Calculated properties

Formula  Space group  Functional  Result
RuRh₅  P4/mmm, No. 123  DFT-r2SCAN  elastic constant (C11) 554 GPa; elastic constant (C12) 122 GPa; elastic constant (C13) 200 GPa; elastic constant (C33) 469 GPa; elastic constant (C44) 206 GPa; elastic constant (C66) 133 GPa
Rb₂Ca₂BiAs  P4mm, No. 99  r²SCAN+rVV10 shifted to the HSE06 gap  refractive index at long wavelengths 2.50; electronic permittivity 6.25; refractive index at 589 nm 3.02; birefringence at long wavelengths 0.015; birefringence at 589 nm 0.100; onset of direct absorption at 1 per μm 1.77 eV
SrUO₄  R-3m, No. 166  DFT-r2SCAN  field gradient Vzz (Sr) -2.35 ×10²¹ V/m²; field gradient's asymmetry (Sr) 0.00; quadrupole coupling size (Sr) 17.3 MHz; highest NQR line (Sr) 2.89 MHz; field gradient Vzz (U) 20.1 ×10²¹ V/m²; field gradient's asymmetry (U) 0.00
CaYIn2  Fm-3m  DFT-r2SCAN  permittivity at 633 nm (ε1) 5.8; permittivity at 633 nm (ε2) 28